Calculated properties

crystal & system & method & remark & average formation energy per adsorbate at a coverage of 10.2 nm⁻², relative to gas-phase Br$_{2}$ [eV] \\
\hline
atomic Br adlayer on Mo/N-terminated β-Mo$_{2}$N(001) & A = 1.08 nm² & r2SCAN+rVV10//rev-vdW-DF2 & not checked against measurements; lies above a mixture of thinner and denser layers in rev-vdW-DF2 & -1.92 \\